With r2SCAN, we obtain for an O vacancy–N complex near the amorphous Al2O3/bixbyite In2O3(001) interface (1.2 Å into the amorphous Al2O3 from interface 1) (remark: one site in one model; a metastable level in HSE06; the same calculation in HSE06 missed its lab check) a transition level above valence band of bixbyite In2O3 (+2/+1) of 1.28 eV and a transition level above valence band of bixbyite In2O3 (+1/0) of 1.07 eV.